AgPb2ClBr4 (C2/m, no. 12), bismuth substituting for lead, 1 in 6 by PBEsol -> net spin magnetization integrated over the cell 1 μB, max. atomic spin moment m_s 0.399 μB
chalcopyrite ZnSiAs2 (I-42d, no. 122), iron substituting for silicon, 1 in 8 by PBEsol (remark: doubtful: the moment doesn't fit the electron count, so bands are partly filled on this k-mesh) -> net spin magnetization integrated over the cell 3.429 μB, max. atomic spin moment m_s 2.685 μB
YVO3 (Pnma), As substituting for O (4-fold site), 1 in 24 by r2SCAN+D3(BJ) -> net spin magnetization integrated over the cell 15 μB, max. atomic spin moment m_s 1.602 μB
CuGaBr4 (I-4, no. 82), neutral vacancy on the gallium sublattice, 30-atom cell by PBEsol -> net spin magnetization integrated over the cell 3 μB, max. atomic spin moment m_s 0.284 μB
pseudobrookite-type Al2TiO5, selenium substituting for aluminum, 1 in 12 by PBEsol -> net spin magnetization integrated over the cell 1 μB, max. atomic spin moment m_s 0.262 μB
KPF6 (R-3, no. 148), oxygen substituting for fluorine, 8.33% O by r2SCAN -> net spin magnetization integrated over the cell 1 μB, max. atomic spin moment m_s 0.747 μB
Mg3HgZn4Te8 (P3m1), neutral Zn vacancy (site 1 of 4), 48-atom cell by AM05 (remark: doubtful: the moment doesn't fit the electron count, so bands are partly filled on this k-mesh) -> net spin magnetization integrated over the cell 1.359 μB, max. atomic spin moment m_s 0.264 μB
NaCaClBr2 (Cmcm, no. 63), selenium substituting for bromine, 1 in 12 by r2SCAN -> net spin magnetization integrated over the cell 1 μB, max. atomic spin moment m_s 0.691 μB
RbBaRhF6 (F-43m, no. 216), calcium substituting for rubidium, 1 in 4 by r2SCAN -> net spin magnetization integrated over the cell 1 μB, max. atomic spin moment m_s 0.197 μB
Zn2PN3 (Cmc2_1, no. 36), germanium substituting for phosphorus, 1 in 6 by HSE06 (remark: doubtful) -> net spin magnetization integrated over the cell 0.250 μB, max. atomic spin moment m_s 0.028 μB
Hf2N2O (C2/m, no. 12), carbon substituting for nitrogen (next to 4 Hf and 1 N), 8.33% C by mBJ -> net spin magnetization integrated over the cell 1 μB, max. atomic spin moment m_s 0.300 μB
Rb2K2RhO4 (C2/m, no. 12), platinum substituting for rhodium, 1 in 4 by r2SCAN -> net spin magnetization integrated over the cell 11 μB, max. atomic spin moment m_s 1.474 μB